{"formula": "diamond cubic Si", "sg": "Fd-3m", "case": "Au on Si's site next to B on Si's site, charge 0, Cs but nearly C3v symmetry, local vibrational mode: the 2nd highest of 2", "xc": "DFT-r2SCAN", "remark": "the ground state's spin is unsure; another spin is lower in r2SCAN", "share of the mode's kinetic energy (on the defect's B)": 0.76, "share of the mode's kinetic energy (on a Si 2.06 Å from the defect's B)": 0.13, "share of the mode's kinetic energy (on a Si 2.05 Å from the defect's B, the higher in share of 2 such)": 0.06, "share of the mode's kinetic energy (on a Si 2.05 Å from the defect's B, the lower in share of 2 such)": 0.04, "angle of the motion from a ⟨111⟩ direction (for the defect's B) [degrees]": 22}
{"formula": "RhSi", "sg": "Pnma, no. 62", "case": "hop of a host Rh atom into an adjacent Rh vacancy, d = 3.09 Å, Δ(x, y, z) = (0, -1, 0) in fractional coordinates", "xc": "LAK + a wind-force scattering model", "remark": "the same calculation in r2SCAN missed its lab check; may be far off, as the crystal has few carriers; its sign is often wrong in transition metals", "electron-wind coefficient K, the wind's effective charge times the resistivity (negative if pushed along the electron flow) (current along the jump) [μΩ cm]": -96}
{"formula": "interstitial H near the Si3N4/Si(001) interface", "case": "on the a-Si3N4 side, 1.5 Å from interface 1, bonds: 1 N at charge +1, 1 Si at charge -1", "xc": "DFT-HSE06", "remark": "one site in one model; shallow levels aren't counted", "stable charge with the Fermi level at the VBM of Si [e]": 1, "stable charge with the Fermi level at the CBM of Si [e]": -1}
{"formula": "β-Ga2O3", "case": "P at the O position, charge +2, spin 1/2, on the O site with 3 Ga at a mean 1.91 Å, about C1 symmetry, nucleus: O with 3 Ga at 1.85 to 1.95 Å, 2.76 Å from the atom with the most spin", "xc": "r²SCAN on HSE06 geometries", "remark": "this charge is never the stable one; in a test radical the isotropic part was over 25% off the all-electron value", "isotropic ¹⁷O hyperfine coupling a [MHz]": -21.3, "axial ¹⁷O hyperfine coupling b (A∥ = a + 2b) [MHz]": -7.22}
{"formula": "4H-SiC", "sg": "P6_3mc, no. 186", "case": "P at the Si position neighboring a H interstitial, Si(h) site, total magnetization 0 μ_B (q = +2) and 1 μ_B (q = +1), metastable structure at q = +2", "xc": "HISS", "remark": "one charge is never the lowest (negative U); the pair isn't bound at some charges; from an extrapolated curve; such values missed their lab check", "relaxation energy (charge +1, from the geometry of charge +2) [eV]": 1.94}
{"formula": "amorphous In-Ga-Zn-O (In:Ga:Zn = 5:1:3)", "case": "O atom (neighbours In at 2.11 Å (which has 6 O), In at 2.21 Å (6 O), In at 2.37 Å (6 O), In at 2.38 Å (5 O)), pristine structure from quench run 2, 1 eV line broadening, absolute energy scale set by the measured peak of ZnO", "xc": "r²SCAN with a full core hole", "remark": "such values missed their lab check; a learned potential made the glass", "onset of the O K-edge absorption (where the cross-section reaches 0.25 Mb) [eV]": 531.27, "centroid of the O K-edge absorption (over 528 to 548 eV) [eV]": 537.61, "peak energy of the O K-edge absorption (1st of 2 peaks) [eV]": 532.8, "peak energy of the O K-edge absorption (2nd of 2 peaks) [eV]": 537.6}
{"formula": "Zn12Y", "sg": "I4/mmm, no. 139", "case": "relaxed using the r2SCAN functional", "xc": "r²SCAN + spin-orbit coupling + Boltzmann transport with a constant mean free path", "remark": "not checked against measurements", "transverse orbital magnetoresistance Δρ/ρ (averaged over three axes, with field times mean free path at 100 T nm) [%]": 2.9, "transverse orbital magnetoresistance Δρ/ρ (averaged over three axes, with field times mean free path at 1000 T nm) [%]": 73, "longitudinal orbital magnetoresistance Δρ/ρ (averaged over three axes, with field times mean free path at 100 T nm) [%]": 1.8, "longitudinal orbital magnetoresistance Δρ/ρ (averaged over three axes, with field times mean free path at 1000 T nm) [%]": 31}
{"formula": "FSG (SiOF) with 7 at.% F (modeled as Si36F8O68)", "case": "reaction Si-F + NH3 → Si-NH2 + HF of one molecule with one Si-F bond, single representative bond, r = 1.58 Å, attacked Si: r(Si-F) = 1.58 Å, r(Si-O) = 1.60/1.61/1.61 Å, leaving F: bound to 1 Si", "xc": "r²SCAN+rVV10", "remark": "this method missed its lab check on reaction energies; the glass is a bond-switching model", "reaction energy (from the free gas and the empty glass, with the by-product removed to the gas, negative if favourable) [eV]": 0.78}
{"formula": "α-cristobalite SiO2(101) at a surface fluorine density of 4.9 nm⁻²", "case": "ligand transfer F* + HI → I* + HF, which hands I to a top Si atom (originally bonded to 3 O and 1 F), 1.63 nm² supercell", "xc": "rev-vdW-DF2//r²SCAN+rVV10", "remark": "not checked against measurements", "adsorption energy before reaction (negative if bound) [eV]": -0.20, "reaction energy (from the separated reactants to the separated products) [eV]": 0.68, "reaction energy (from the separated reactants to the adsorbed products, before desorption) [eV]": 0.52, "desorption energy of the gaseous product [eV]": 0.16}
{"formula": "H-adatom-decorated Ta_Mo in isolated 1L 2H-MoTe2", "xc": "DFT-HSE06", "remark": "a charge is only barely stable", "most stable charge with Fermi level in mid gap [e]": 0.00, "highest stable charge [e]": 0.00, "lowest stable charge [e]": -1}
{"formula": "free pair of neutral phosphorus and hafnium atoms", "case": "collision treated classically, repulsive wall only, lowest state found, as a function of relative translational energy", "xc": "scalar-relativistic CCSD(T)", "remark": "not checked against measurements; less sure, as one determinant describes the pair poorly", "momentum-transfer cross section (at 100 eV) [Å²]": 3.99, "momentum-transfer cross section (at 300 eV) [Å²]": 2.45, "momentum-transfer cross section (at 1000 eV) [Å²]": 1.27}
{"formula": "GaAs", "sg": "F-43m, no. 216", "case": "ordered alloy formed by replacing 1 out of every 8 Ga atoms with Zn, F-43m Ga7ZnAs8 cell, zero net charge, (111)[11-2] shear deformation with all other strains free to relax", "xc": "DFT-PBEsol", "remark": "not checked against measurements; earlier instabilities weren't tested", "ideal shear strength (first peak of the true stress) [GPa]": 4.93, "engineering shear strain at the peak stress [%]": 31.5, "change in the ideal shear strength from the pure host's [%]": -2.2}
{"formula": "amorphous In-Ga-Zn-O (In:Ga:Zn = 2:1:2)", "case": "In atom (bonded to 6 O at 2.06 to 2.38 Å), defect-free, melt-quenched sample 1", "xc": "DFT-r2SCAN", "remark": "such values missed their lab check, which had only other elements; a learned potential made the glass", "quadrupole coupling C_Q of ¹¹⁵In [MHz]": -278, "field-gradient asymmetry η": 0.82}
{"formula": "perovskite-phase BaTiO3 with Si occupying 1 of the Ti sites in 8 formula units", "case": "stress-free, space group Cm, pseudocubic axes a ≤ b ≤ c", "xc": "DFT-PBEsol", "remark": "not checked against measurements; functionals give different space groups; includes local shifts around the defects", "mean polar displacement of Ti along a [Å]": 0.059, "mean polar displacement of Ti along b [Å]": 0.059, "mean polar displacement of Ti along c [Å]": 0.154}
{"formula": "product complex of the gas-phase silylation IrCp(CO)2 + SiH4 → Ir(SiH3)(CO)2 + CpH", "case": "2S+1 = 1", "xc": "PW6B95-D3(BJ)//ωB97X-D3(BJ)", "remark": "not checked against measurements", "enthalpy at 298 K relative to the separated reactants [kJ/mol]": -18.2}
{"formula": "amorphous Ga-Zn-O with Ga:Zn = 1:5", "case": "Ga atom (neighbours O at 1.83, 1.84 and 1.89 Å; nearest metal Zn at 2.96 Å; 1.78 Å from the defect) with the most spin in its sphere at an O vacancy (charge +1; the missing O was bonded to 1 Ga and 2 Zn; nearest metals Ga at 1.8 Å, Zn at 1.9 Å, Zn at 2.6 Å, Zn at 2.8 Å and Zn at 2.9 Å)", "xc": "HSE06 on r²SCAN geometries", "remark": "a learned potential made the glass; this form is never the stable one in HSE06", "net s spin on the atom (in its PAW sphere) [electrons]": 0.093, "net p spin on the atom (in its PAW sphere) [electrons]": 0.102, "net d spin on the atom (in its PAW sphere) [electrons]": 0.011}
{"formula": "BN", "sg": "F-43m, no. 216", "case": "B vacancy, charge -1, spin 1, about Cs symmetry, nucleus: B with 4 N at 1.52 to 1.59 Å, 1.52 Å from the atom with the most spin, mean of 4 alike", "xc": "r²SCAN on HSE06 geometries", "quadrupole coupling eQVzz/h of ¹¹B [MHz]": 0.47, "net spin on the atom (in its Voronoi cell) [electrons]": -0.007}
{"formula": "Al2O3", "sg": "R-3c, no. 167", "case": "corundum phase, [10-10] compression, transverse and shear stresses relaxed", "xc": "DFT-r2SCAN", "volume change (at 0.8% compressive strain) [%]": -0.4, "volume change (at 2% compressive strain) [%]": -1.1, "volume change (at 4% compressive strain) [%]": -2.1, "volume change (at 6% compressive strain) [%]": -3.3, "volume change (at 8% compressive strain) [%]": -4.3, "volume change (at 10% compressive strain) [%]": -5.5}
{"formula": "single Ni atom on free-standing monolayer 1H-TaS2 with one S of the top layer substituted by O", "xc": "RPBE on rev-vdW-DF2 geometries", "remark": "the same calculation in r2SCAN+rVV10 missed its lab check", "binding energy (at its deepest site, against the free atom, positive if bound) [eV]": 3.65, "energy relative to the free atom (at the transition state for passing through) [eV]": -1.27, "energy relative to an adatom on the pristine sheet (at its deepest site) [eV]": -0.20, "energy relative to an adatom on the pristine sheet (at the transition state for passing through) [eV]": 2.18}
{"formula": "Cu", "sg": "Fm-3m, no. 225", "case": "Ti_Cu-B_i pair, cell with 108 lattice sites, defect–defect distance 2.14 Å, 4 bridging host atoms, B 5-fold coordinated to Cu", "xc": "DFT-r2SCAN", "change in the relaxation volume on pairing [Å³]": 0.8, "largest displacement of a host atom [Å]": 0.33, "Bader charge of Ti [e]": 1.40, "shortest Ti-Cu distance [Å]": 2.52, "displacement of Ti off the lattice site [Å]": 0.14, "Bader charge of B [e]": -0.45}
{"formula": "amorphous In-Zn oxide (In:Zn = 1:1)", "case": "O atom (bonded to 3 In and 1 Zn at 2.04 to 2.23 Å), defect-free, quenched sample 3", "xc": "LAK on r²SCAN geometries", "remark": "such values missed their lab check; a learned potential made the glass", "quadrupole coupling C_Q of ¹⁷O [MHz]": 2.08}
{"formula": "a-HfO2 (6.7 OH/nm²)", "case": "reaction O-H* + MoO2Cl2 → O-MoO2Cl* + HCl at a full inhibitor layer of trimethoxy(propyl)silane (bound by Si(nPr)(OMe)3 + H* → SiC5H13O2* + CH4O; 2.5 per nm²), less one molecule per cell,, surface cell area 1.19 nm²", "xc": "optB88-vdW//r²SCAN+rVV10", "remark": "not checked against measurements; an unconfirmed saddle; one patch of a glass that a learned potential made", "transition-state energy (relative to the separated reactants) [eV]": -0.80, "activation barrier (from the adsorbed state) [eV]": 0.76, "shift of the transition-state energy by the inhibitor (inhibited less uninhibited surface, each at its best site) [eV]": 0.17}
{"formula": "a single Mo adatom on monolayer MoSe2", "xc": "HSE06+D3(BJ)//r²SCAN+rVV10", "remark": "the same calculation in r2SCAN+rVV10 missed its lab check on metal adatoms; functionals disagree on its spin", "adsorption energy from the free atom (negative if bound) [eV]": -1.256}
{"formula": "an extra Bi atom in amorphous SiO2", "case": "Fermi level at mid-gap", "xc": "DFT-r2SCAN", "remark": "not checked against measurements; a learned potential made the glass", "most stable charge state [e]": 0.00}